Calculated properties

DFT-r2SCAN gives the (0001) surface of RbBaBi (space group P-62m) a specific surface energy of 0.34 J m⁻².

DFT-r2SCAN gives the (01-11) alpha-quartz silica surface a specific surface energy of 1.26 J m⁻². Experimentally, SiO2 (quartz, P3121) has a mean surface energy of 0.78 J/m² (powder).